Simulation summary

crystal & symmetry & theory & result \\
\hline
Hg$_{2}$CdSeTe$_{2}$ & P3m1 & DFT-HSE06 & theoretical band gap 0.17 eV \\
Ag5Al4 & Immm & rMS-RPBEl & density of states within about 0.2 eV of the Fermi level 0.348 states/eV per atom \\